Calculations on zircon-type thorium germanate with DFT (r2SCAN) yield a Ge 4p PDOS per atom integrated over occupied states of 0.9, a centroid of the occupied Ge 4p PDOS (E_VBM = 0) of -3.56 eV, an O 2p PDOS per atom integrated over occupied states of 4.9 and a centroid of the occupied O 2p PDOS (E_VBM = 0) of -1.85 eV.
With DFT (r2SCAN), we obtain for monoclinic C3 Sc8 Se2 (space group C2/m) a Sc 3d PDOS per atom integrated over occupied states of 1.8, a Sc 3d-band center vs. EF (occupied states) of -2.22 eV, a C 2p PDOS per atom integrated over occupied states of 3.5, a C 2p-band center vs. EF (occupied states) of -2.54 eV, a Se 4p PDOS per atom integrated over occupied states of 4.7 and a Se 4p-band center vs. EF (occupied states) of -4.78 eV.
Calculations on orthorhombic Cl2 H2 Hg1 S1 (space group Cmc2₁) with r²SCAN+rVV10 yield a Hg 5d PDOS per atom integrated over occupied states of 10, a centroid of the occupied Hg 5d PDOS (E_VBM = 0) of -5.30 eV, a H 1s PDOS per atom integrated over occupied states of 0.6, a centroid of the occupied H 1s PDOS (E_VBM = 0) of -5.26 eV, a S 3p PDOS per atom integrated over occupied states of 4.4 and a centroid of the occupied S 3p PDOS (E_VBM = 0) of -3.59 eV.
With DFT (r2SCAN), we obtain for monoclinic Fe1 Rb1 Se3 Ta1 (space group P2₁/m) a Rb 4p PDOS per atom integrated over occupied states of 6.0, a centroid of the occupied Rb 4p PDOS (E_VBM = 0) of -12.24 eV, a Fe 3d PDOS per atom integrated over occupied states of 6.7, a centroid of the occupied Fe 3d PDOS (E_VBM = 0) of -2.77 eV, a Ta 5d PDOS per atom integrated over occupied states of 3.9 and a centroid of the occupied Ta 5d PDOS (E_VBM = 0) of -3.35 eV.
With DFT (r2SCAN), we obtain for tetragonal Cs2 K2 O5 Te1 (space group P4₂/mnm) a Te 5p PDOS per atom integrated over occupied states of 1.4, a centroid of the occupied Te 5p PDOS (E_VBM = 0) of -4.35 eV, an O 2p PDOS per atom integrated over occupied states of 5.1 and a centroid of the occupied O 2p PDOS (E_VBM = 0) of -1.73 eV.
With DFT (r2SCAN), we obtain for monoclinic Al2 La8 Ru1 (space group C2/m) a La 5d PDOS per atom integrated over occupied states of 2.3, a La 5d-band center vs. EF (occupied states) of -1.36 eV, a La 4f PDOS per atom integrated over occupied states of 0.2, a La 4f-band center vs. EF (occupied states) of -1.08 eV, a Ru 4d PDOS per atom integrated over occupied states of 7.3 and a Ru 4d-band center vs. EF (occupied states) of -2.12 eV.
Calculations on LaHfZrN3 (space group P21/m) with DFT (r2SCAN) yield a Zr 4d PDOS per atom integrated over occupied states of 2.3, a Zr 4d-band center vs. EF (occupied states) of -3.60 eV, a N 2p PDOS per atom integrated over occupied states of 4.0 and a N 2p-band center vs. EF (occupied states) of -4.21 eV.
Calculations on orthorhombic Ni1 Pd1 Ti2 (space group Pmm2) with DFT (r2SCAN) yield a Ti 3d PDOS per atom integrated over occupied states of 2.9, a Ti 3d-band center vs. EF (occupied states) of -1.91 eV, a Ni 3d PDOS per atom integrated over occupied states of 8.8, a Ni 3d-band center vs. EF (occupied states) of -2.15 eV, a Pd 4d PDOS per atom integrated over occupied states of 9.1 and a Pd 4d-band center vs. EF (occupied states) of -4.28 eV.
With DFT (r2SCAN), we obtain for monoclinic Ca4 In2 Sn5 (space group P2/m) an In 5s PDOS per atom integrated over occupied states of 1.3, an In 5s-band center vs. EF (occupied states) of -5.71 eV, an In 5p PDOS per atom integrated over occupied states of 2.5, an In 5p-band center vs. EF (occupied states) of -2.76 eV, a Sn 5s PDOS per atom integrated over occupied states of 1.6 and a Sn 5s-band center vs. EF (occupied states) of -7.07 eV.
With r²SCAN+rVV10, we obtain for C4H14Cl2N2 (space group P21/c) a Cl 3p PDOS per atom integrated over occupied states of 5.7 and a centroid of the occupied Cl 3p PDOS (E_VBM = 0) of -0.48 eV.
With r²SCAN+rVV10, we obtain for monoclinic C₄H₅AgN₂ (space group P2₁/c) a H 1s PDOS per atom integrated over occupied states of 0.6 and a centroid of the occupied H 1s PDOS (E_VBM = 0) of -5.75 eV.
Calculations on MgSe2O7 (space group P-1) with DFT (r2SCAN) yield a Se 4p PDOS per atom integrated over occupied states of 1.4, a centroid of the occupied Se 4p PDOS (E_VBM = 0) of -5.25 eV, an O 2p PDOS per atom integrated over occupied states of 4.9 and a centroid of the occupied O 2p PDOS (E_VBM = 0) of -2.14 eV.
Calculations on Sc3Al (space group P63/mmc) with DFT (r2SCAN) yield a Sc 3d PDOS per atom integrated over occupied states of 1.9, a Sc 3d-band center vs. EF (occupied states) of -1.16 eV, an Al 3p PDOS per atom integrated over occupied states of 2.8 and an Al 3p-band center vs. EF (occupied states) of -1.89 eV.
With DFT (r2SCAN), we obtain for MgRuSbO6 (space group P42nm) a Ru 4d PDOS per atom integrated over occupied states of 5.5, a centroid of the occupied Ru 4d PDOS (E_VBM = 0) of -4.23 eV, a Sb 5s PDOS per atom integrated over occupied states of 0.7, a centroid of the occupied Sb 5s PDOS (E_VBM = 0) of -8.62 eV, a Sb 5p PDOS per atom integrated over occupied states of 1.0 and a centroid of the occupied Sb 5p PDOS (E_VBM = 0) of -5.32 eV.
Calculations on tetragonal Al1 Zr4 (space group I4/m) with DFT (r2SCAN) yield a Zr 4d PDOS per atom integrated over occupied states of 3.1, a Zr 4d-band center vs. EF (occupied states) of -1.47 eV, an Al 3p PDOS per atom integrated over occupied states of 2.4 and an Al 3p-band center vs. EF (occupied states) of -2.26 eV.
With r²SCAN+rVV10, we obtain for monoclinic C₁₃H₈F₂N₄S (space group C2/c) a S 3p PDOS per atom integrated over occupied states of 4.5, a centroid of the occupied S 3p PDOS (E_VBM = 0) of -1.14 eV, a F 2p PDOS per atom integrated over occupied states of 5.3 and a centroid of the occupied F 2p PDOS (E_VBM = 0) of -6.67 eV.
With DFT (r2SCAN), we obtain for monoclinic B18 C1 Sc1 Si4 (space group C2/m) a Sc 3d PDOS per atom integrated over occupied states of 1.6, a centroid of the occupied Sc 3d PDOS (E_VBM = 0) of -3.12 eV, a Si 3p PDOS per atom integrated over occupied states of 2.7, a centroid of the occupied Si 3p PDOS (E_VBM = 0) of -3.12 eV, a B 2p PDOS per atom integrated over occupied states of 2.4 and a centroid of the occupied B 2p PDOS (E_VBM = 0) of -4.88 eV.
With DFT (r2SCAN), we obtain for cubic Pd1 Sb1 Sn1 (space group F4̄3m) a Pd 4d PDOS per atom integrated over occupied states of 9.3, a Pd 4d-band center vs. EF (occupied states) of -3.63 eV, a Sn 5s PDOS per atom integrated over occupied states of 1.6, a Sn 5s-band center vs. EF (occupied states) of -6.95 eV, a Sn 5p PDOS per atom integrated over occupied states of 2.4 and a Sn 5p-band center vs. EF (occupied states) of -3.61 eV.
Calculations on BaCe2NpN5 (space group Immm) with DFT (r2SCAN) yield a Ba 5p PDOS per atom integrated over occupied states of 5.9, a centroid of the occupied Ba 5p PDOS (E_VBM = 0) of -13.63 eV, a Ce 5d PDOS per atom integrated over occupied states of 1.6, a centroid of the occupied Ce 5d PDOS (E_VBM = 0) of -3.15 eV, a Ce 4f PDOS per atom integrated over occupied states of 1.0 and a centroid of the occupied Ce 4f PDOS (E_VBM = 0) of -1.16 eV.
Calculations on monoclinic C3 In3 Mo4 Sc2 (space group C2/c) with DFT (r2SCAN) yield an In 5p PDOS per atom integrated over occupied states of 2.2, an In 5p-band center vs. EF (occupied states) of -3.22 eV, a C 2p PDOS per atom integrated over occupied states of 3.2 and a C 2p-band center vs. EF (occupied states) of -4.63 eV.
With DFT (r2SCAN), we obtain for rhombohedral Ba1 In1 Pd1 Zn1 (space group R3m) a Ba 5p PDOS per atom integrated over occupied states of 6.0, a Ba 5p-band center vs. EF (occupied states) of -14.04 eV, a Pd 4d PDOS per atom integrated over occupied states of 9.5, a Pd 4d-band center vs. EF (occupied states) of -2.90 eV, a Zn 3d PDOS per atom integrated over occupied states of 10 and a Zn 3d-band center vs. EF (occupied states) of -7.32 eV.
With r²SCAN+rVV10, we obtain for rhombohedral Bi2 Po2 S1 (space group R3̄m) a Bi 6s PDOS per atom integrated over occupied states of 2.0, a centroid of the occupied Bi 6s PDOS (E_VBM = 0) of -10.62 eV, a Bi 6p PDOS per atom integrated over occupied states of 2.5, a Po 6p PDOS per atom integrated over occupied states of 4.2, a centroid of the occupied Po 6p PDOS (E_VBM = 0) of -2.17 eV and a S 3p PDOS per atom integrated over occupied states of 4.7.
Calculations on tetragonal Au2 Ga1 In1 Y1 (space group P4/nmm) with DFT (r2SCAN) yield an In 5p PDOS per atom integrated over occupied states of 2.4, an In 5p-band center vs. EF (occupied states) of -3.39 eV, a Ga 4s PDOS per atom integrated over occupied states of 1.3, a Ga 4s-band center vs. EF (occupied states) of -7.04 eV, a Ga 4p PDOS per atom integrated over occupied states of 2.6 and a Ga 4p-band center vs. EF (occupied states) of -3.30 eV.
With r²SCAN+U+rVV10, we obtain for ungemachite (K₃Na₈Fe(NO₃)₂(SO₄)₆·6H₂O) a H 1s PDOS per atom integrated over occupied states of 0.4, a centroid of the occupied H 1s PDOS (E_VBM = 0) of -6.46 eV, a S 3p PDOS per atom integrated over occupied states of 1.2, a centroid of the occupied S 3p PDOS (E_VBM = 0) of -5.95 eV, an O 2p PDOS per atom integrated over occupied states of 4.9 and a centroid of the occupied O 2p PDOS (E_VBM = 0) of -2.83 eV.
With DFT (r2SCAN), we obtain for trigonal O9 Rh1 Ru2 Sr3 (space group P3̄m1) a Rh 4d PDOS per atom integrated over occupied states of 7.1, a Rh 4d-band center vs. EF (occupied states) of -3.64 eV, a Ru 4d PDOS per atom integrated over occupied states of 5.8, a Ru 4d-band center vs. EF (occupied states) of -4.80 eV, an O 2p PDOS per atom integrated over occupied states of 5.0 and an O 2p-band center vs. EF (occupied states) of -4.37 eV.
With r²SCAN+rVV10, we obtain for monoclinic Br7 Ge3 Tl1 (space group C2/m) a Tl 6s PDOS per atom integrated over occupied states of 2.0, a centroid of the occupied Tl 6s PDOS (E_VBM = 0) of -4.17 eV, a Tl 6p PDOS per atom integrated over occupied states of 0.8, a Ge 4s PDOS per atom integrated over occupied states of 2.0, a centroid of the occupied Ge 4s PDOS (E_VBM = 0) of -6.51 eV and a Ge 4p PDOS per atom integrated over occupied states of 1.6.
Calculations on tetragonal In3 Pt12 Sb1 (space group P4/mmm) with DFT (r2SCAN) yield a Pt 5d PDOS per atom integrated over occupied states of 9.0, a Pt 5d-band center vs. EF (occupied states) of -3.22 eV, an In 5s PDOS per atom integrated over occupied states of 1.2, an In 5s-band center vs. EF (occupied states) of -6.32 eV, an In 5p PDOS per atom integrated over occupied states of 2.0 and an In 5p-band center vs. EF (occupied states) of -4.76 eV.
With r²SCAN+rVV10, we obtain for P4N4Cl8 (space group P42/n) a P 3p PDOS per atom integrated over occupied states of 1.5, a centroid of the occupied P 3p PDOS (E_VBM = 0) of -5.95 eV, a N 2p PDOS per atom integrated over occupied states of 4.4, a centroid of the occupied N 2p PDOS (E_VBM = 0) of -2.97 eV, a Cl 3p PDOS per atom integrated over occupied states of 5.2 and a centroid of the occupied Cl 3p PDOS (E_VBM = 0) of -2.68 eV.
Calculations on rhombohedral Br6 Ge1 Li2 Pb1 (space group R3) with r²SCAN+rVV10 yield a Pb 6s PDOS per atom integrated over occupied states of 2.0, a centroid of the occupied Pb 6s PDOS (E_VBM = 0) of -6.75 eV, a Pb 6p PDOS per atom integrated over occupied states of 1.4, a Ge 4s PDOS per atom integrated over occupied states of 1.9, a centroid of the occupied Ge 4s PDOS (E_VBM = 0) of -6.01 eV and a Ge 4p PDOS per atom integrated over occupied states of 1.6.
With r²SCAN+rVV10, we obtain for Cs2YbMgAs2 (space group P-4m2) a Cs 5p PDOS per atom integrated over occupied states of 5.9, a centroid of the occupied Cs 5p PDOS (E_VBM = 0) of -10.88 eV, an Yb 5d PDOS per atom integrated over occupied states of 1.9, an Yb 4f PDOS per atom integrated over occupied states of 13.8, a centroid of the occupied Yb 4f PDOS (E_VBM = 0) of -0.06 eV and an As 4s PDOS per atom integrated over occupied states of 1.6.
Calculations on SrMg3Al (space group P21/m) with DFT (r2SCAN) yield an Al 3p PDOS per atom integrated over occupied states of 3.8 and an Al 3p-band center vs. EF (occupied states) of -1.87 eV.
Calculations on WMn2Ni9 (space group P4/mmm) with DFT (r2SCAN) yield a W 5d PDOS per atom integrated over occupied states of 5.1, a W 5d-band center vs. EF (occupied states) of -3.93 eV, a Mn 3d PDOS per atom integrated over occupied states of 5.7, a Mn 3d-band center vs. EF (occupied states) of -2.70 eV, a Ni 3d PDOS per atom integrated over occupied states of 8.8 and a Ni 3d-band center vs. EF (occupied states) of -2.33 eV.